Computed values

DFT (PBEsol) gives tetragonal GaRhV (I4mm) an elastic Debye temperature of 407.8 K.
DFT (PBEsol) predicts that tetragonal ZnAgCuPt (P4mm) has an elastic Debye temperature of 272.9 K.
DFT (PBEsol) predicts that orthorhombic CuAgSc2 (Cmcm) has an elastic Debye temperature of 293.9 K.
DFT (r2SCAN) predicts that Ag3WO3F3 (R3) has an elastic Debye temperature of 158.9 K.
DFT (PBEsol) gives Mg2HgZnTe4 (I-42m) an elastic Debye temperature of 172.3 K.
DFT (r2SCAN) gives GaN (P42/mnm) an elastic Debye temperature of 568.4 K. As measured, GaN (P63mc) has a Debye temperature of 600 K (298 K).
GAM predicts that hexagonal ZnMg2BN3 (P6_3/mmc) has an elastic Debye temperature of 564.0 K.
DFT (PBEsol) predicts that monoclinic BiPb6Ca3Sb2 (C2/m) has an elastic Debye temperature of 146.7 K.